trigonal K₂AuCl₃ (P3̄m1, no. 164)
functional: WC
theoretical band gap: 1.30 eV

hexagonal Eu₅Ag₁₉B₆ (P6/mmm, no. 191)
functional: PBE+U
largest spin moment on one atom: 6.790 μB

cubic antimony (Sb) (Im3̄m, no. 229)
functional: SCAN
density of states within about 0.2 eV of the Fermi level: 0.583 states/eV per atom
mean Fermi velocity: 14.96 10⁵ m/s

monoclinic In₂Ga₂Se₃Te (Cm, no. 8), biaxially strained by +2% in the (100) plane
functional: PET-OMAD-S+D3(BJ) (machine-learned potential)
energy relative to the unstrained cell: 5.726 meV/atom
mean in-plane stress, positive in tension: 1.702 GPa